First-principles data

Task: estimate the DFT-PBEsol result for Mn diffusion in bulk hcp Ru (remark: the same calculation in r2SCAN missed its lab check).
Answer: E$_m$(Mn_Ru–V_Ru) 2.13 eV